Fe2AlSi in P4/mmm, Al and Si on each other's sites, charge: 0 by r²SCAN => site-exchange energy for two neighboring atoms 0.11 eV
monoclinic HfO2 in P21/c, Si on Hf's site next to a vacancy of O by HSE06 (remark: some electrons of Si_Hf–v_O(-4) may be the host's own) => metastable transition level ε(3-/4-) measured from the VBM 5.08 eV, metastable transition level ε(3-/4-) measured down from the CBM 0.61 eV
MnIr1−xPdx (x = 0.5) in P4/mmm, random alloy by r²SCAN => average sphere-integrated spin moment magnitude per Mn atom 3.85 Bohr magnetons
Mn2CoGa in Imm2, neutral Ga vacancy defect (Vac_Ga), Ga-rich by r²SCAN (remark: ends as Co on Ga's site beside a vacancy of Co) => defect formation enthalpy ΔHf 1.80 eV
Ga7AlP8 in F-43m, O-for-P substitution (O_P), site 16e at 0.38 0.38 0.38 by r2SCAN with HSE06 band edges => number of unpaired spins in charge state +1 0.00, number of unpaired spins in charge state 0 1, number of unpaired spins in charge state -1 0.00
Ga4AsP3 in P-43m, neutral Ga vacancy defect (Vac_Ga), Ga-rich by r²SCAN => defect formation enthalpy ΔHf 4.47 eV
barytocalcite barium calcium carbonate, Li-for-Ca substitution (Li_Ca) by DD-RSH-CAM (remark: further charges may be stable) => transition level ε(0/-) measured from the VBM 2.13 eV, transition level ε(0/-) measured down from the CBM 7.31 eV
PbGa2PaBr8 in P2/m by r2SCAN+rVV10 => distance to the convex hull 85 meV/atom, cohesive energy per atom 3.42 eV/atom, density ρ 4.75 g/cm^3, DFT+SOC formation energy -1.066 eV/atom
barium metatantalate in P-31m, F-for-O substitution (F_O), in the growth that favours it most by r2SCAN with HSE06 band edges => defect formation energy at the valence band maximum (q = +1) -3.46 eV, defect formation energy at the valence band maximum (q = 0) 1.25 eV, defect formation energy at the valence band maximum (q = -1) 6.00 eV
CrSn2 (011) in Fddd, Sn termination above Cr by r²SCAN => site-projected magnetic moment of the outermost Cr atoms 3.44 Bohr magnetons
monoclinic GaAlO3 in C2/m, Mg on Al's site by r2SCAN with HSE06 band edges (remark: further charges may be stable) => zero-phonon line energy E_ZPL for capture of an electron by the defect with charge 0 3.84 eV, lattice reorganization energy λ (e⁻ capture, initial q = 0) 1.23 eV, ⟨ħω⟩ (e⁻ capture, initial q = 0) 63 meV, lower-bound estimate of the Huang–Rhys parameter S for electron trapping in charge state 0 19.4, classical CC-diagram barrier to nonradiative electron trapping by a defect of charge 0 1.39 eV, emission peak energy for radiative electron capture in charge state 0 2.61 eV
zinc thioaluminate (001) in I-4, a half-occupied layer of Al termination above 2 S, from the bulk band edges by r²SCAN => valence band maximum below the vacuum level 8.20 eV
InGeSe in R-3m, Ge vacancy defect (Vac_Ge) by r2SCAN+rVV10 with HSE06 band edges => number of unpaired spins in charge state 0 0.00, number of unpaired spins in charge state -1 1, number of unpaired spins in charge state -2 0.00
Cd2ZnS3 in Imm2, antisite S on the Cd sublattice (S_Cd), in the growth that favours it most by r2SCAN with HSE06 band edges => energy of defect formation with the Fermi level at the gap centre 1.97 eV
CaZrSiO5 (100) in C2/c, O termination above O and CaZrSiO, from the bulk band edges by r²SCAN => valence band maximum below the vacuum level 7.33 eV
chalcopyrite AgGaSe2 in I-42d, interstitial Ag, in the growth that favours it most by r2SCAN+rVV10 with HSE06 band edges => energy of defect formation with the Fermi level at the gap centre 1.08 eV